aqueous complexation reaction [TiO(H2O)5]2+ + C9H7NO = [TiO(C9H7NO)(H2O)4]2+ + H2O, ligand, in any protonation state: 8-hydroxyquinolinate by PBE0-D3(BJ)/SMD//B3LYP-D4 with 12 explicit outer waters (remark: not checked against measurements, and ωB97M-V/SMD's mean absolute error on binding constants is 2.5 log units) -> log_10 K (25 °C) 7.5
(0001)-oriented α-Al2O3 with its surface hydroxylated to 15.3 bridging OH per nm², C atom (in C6H14AlO2; bonded to 3 H and C; one of 4 alike) of the adsorbed product of the step O-H* + Al(OiPr)3 → O-Al(OiPr)2* + iPrOH, coverage 0.73 × 10¹⁴ cm⁻² by PBEsol ΔSCF on r2SCAN+rVV10 geometries (remark: its lab check passed, but had no case like this; the product may have lower forms) -> C 1s binding energy (referenced to the vacuum level of the adsorbate-free surface, calibrated to one measured line) 288.82 eV
reaction cyclo[CCCHCHCHCH]* → CCHCHCHCHC* on Si/Ti-terminated C54-TiSi2(131) (axes a < b < c) by rev-vdW-DF2 (remark: not checked against measurements) -> reaction energy for separately adsorbed reactants and products 0.55 eV
ZnInGaO4 (space group R3m), Al on In's site, ordered model, neutral by r2SCAN + T-matrix (remark: not checked against measurements; the real, disordered material conducts heat much less well) -> lowest-lying phonon scattering resonance frequency, phase-shift derived, sharp or broad 4.1 THz
a-Ga-Zn-O (cation ratio Ga:Zn = 5:1), O atom (bonded to 3 Ga; 2.39 Å from the defect) at interstitial H (charge +1; as a hydroxyl; nearest metals Ga at 2.4 Å, Ga at 2.5 Å, Ga at 2.9 Å, Ga at 3.0 Å and Ga at 3.0 Å) by HSE06 on r2SCAN geometries (remark: such values missed their lab check; a learned potential made the glass) -> ¹⁷O quadrupole coupling constant (C_Q) -3.86 MHz
fluorine-terminated m-ZrO2(-111) with a F surface density of 18.0 nm⁻², reaction Zr(py)* + 4 F* → Zr vacancy + ZrF4(py)(g) (py = pyridine) at a top Zr atom (originally bonded to 6 F; already out on the surface, 6.4 Å from its lattice site), reconstructed surface, 1.33 nm² cell by HSE06-D3(BJ)//r2SCAN+rVV10 (remark: not checked against measurements; includes a rearrangement of the surface; the surface has many rebuilt forms, and lower ones may exist; the surface is metastable, as it has a lower form) -> E_des of the etch product 3.20 eV
hydroxylated m-HfO2(-111) with 2.3 terminal OH, 2.3 bridging OH and 2.3 H2O per nm², reaction O-H* + TiCl4 → O-TiCl3* + HCl (first ligand exchange), lateral cell size 1.31 nm² by HSE06-D3(BJ)//r2SCAN+rVV10 (remark: not checked against measurements; other bonds change too) -> final-state energy with the by-product desorbed, referenced to the isolated reactants -1.56 eV, energy of reaction with all products still adsorbed, relative to the isolated reactants -2.06 eV, desorption energy of the gaseous byproduct 0.50 eV
atomic Si adsorbed on Al/Cu-terminated η2-CuAl(001) (axes b < c < a) by r2SCAN+rVV10//rev-vdW-DF2 (remark: the same calculation in rev-vdW-DF2 missed its lab check) -> E_f (vs. SiH4(g), H2(g)) -0.29 eV
β-Si3N4(0001) with 6.0 NH2 and 6.0 NH per nm², band of the Si-N stretch of NH bonded to Ru and Si (one mode per cell) at the reacting site after the step N-H* + RuCp2 → N-Ru(C5H5)* + CpH, 1.5 nm² cell by HSE06-D3(BJ) (remark: such values missed their lab check in r2SCAN+rVV10; the product may have lower forms) -> harmonic normal-mode frequency 906 cm-1
bare RuAl(110), C atom (in C12H13Ru; bonded to H, 2 C and Ru; one of 5 alike) of reacted (benzene)(1,3-cyclohexadiene)ruthenium (split into C12H13Ru (on Al and Ru) and H (on Ru)), coverage 1.00 per nm² by PBEsol ΔSCF on r2SCAN+rVV10 geometries (remark: not checked against measurements; other products may be lower) -> core-level C 1s binding-energy shift (relative to C bonded to H, 2 C and Ru in gaseous Ru(C6H6)(chd), a weighted mean over 8 such atoms, after adding the adsorbate-free surface's work function) -0.86 eV
a-InGaZnO (In:Ga:Zn = 1:4:1), O atom (bonded to 1 In and 3 Ga; to 3 Ga without the defect; 3.33 Å from the defect) at an O vacancy (charge 0; the missing O was bonded to 1 In, 1 Ga and 2 Zn; nearest metals Zn at 1.7 Å, In at 1.7 Å, Zn at 1.8 Å, Ga at 2.4 Å and Ga at 3.6 Å) by LAK on r2SCAN geometries (remark: such values missed their lab check; a learned potential made the glass) -> ¹⁷O quadrupole coupling constant (C_Q) 3.01 MHz
gaseous InMeF2, name: difluoro(methyl)indium by binary-encounter-Bethe (BEB) theory on G0W0 levels//ωB97X-D3(BJ) (remark: not checked against measurements) -> total EI cross section (100 eV) 9.43 Å², total EI cross section (200 eV) 8.33 Å², total EI cross section (500 eV) 5.39 Å², total EI cross section (1000 eV) 3.41 Å²
hydroxylated α-cristobalite SiO2(101) (4.9 OH/nm², single silanols), etch step (*O)ZrF3 + H2O(g) → *OH + ZrF3(OH)(g) (H2O breaking the last Zr-O back bond; once the site has reacted with 2 HF; Zr in place of the reacting Si atom; the site also has a dative bond to *OH), 1.63 nm² slab model by HSE06-D3(BJ)//r2SCAN+rVV10 (remark: not checked against measurements) -> adsorption energy ΔE_ads of the unreacted species (more negative = more strongly bound) -0.87 eV, ΣE(isolated products) − ΣE(isolated reactants) 1.43 eV, reaction energy E_rxn (separated reactants to separated products, best of the sites sampled) 1.33 eV, reaction energy ΔE_r (free reactants to adsorbed products, desorption excluded) -0.23 eV, desorption energy E_des of the volatile product 1.66 eV
zinc-blende SiC, V_C-Al_Si, 3C polytype, charge 0, spin 1/2, about Cs symmetry, nucleus: Al with 3 C at 1.96 to 1.97 Å, part of the defect, 3.1 Å from the atom with the most spin by hybrid DFT (HSE06) (remark: the isotropic part lacks core polarization) -> smallest-magnitude principal value of the ²⁷Al hyperfine tensor -11.3 MHz, principal ²⁷Al hyperfine coupling of second-largest magnitude -14.2 MHz, largest-magnitude principal value of the ²⁷Al hyperfine tensor -16.2 MHz
TiSi (space group Pnma), Mo migration by the vacancy mechanism, on Ti's site, paired with a vacancy of Ti, axes b < c < a, rich limits set by the pure elements or spontaneous vacancies, ignoring other compounds by PBEsol on r2SCAN geometries (remark: the same calculation in r2SCAN missed its lab check; diffusion in real samples may be far faster) -> activation energy for diffusion including vacancy formation in the titanium-rich limit 7.11 eV, activation energy for diffusion including vacancy formation in the silicon-rich limit 5.40 eV
Pt at the Σ5 (310)[001] symmetric tilt grain boundary in fcc Cu, one solute atom per 0.81 nm² by DFT (r2SCAN) (remark: only its sign was checked against measurements) -> Rice-Wang strengthening energy per solute atom (positive = strengthening, negative = embrittling), solute in its most stable site on either fracture surface 0.28 eV, change in the Griffith work of interfacial separation due to the solute (most stable site on either fracture surface) 0.06 J m⁻²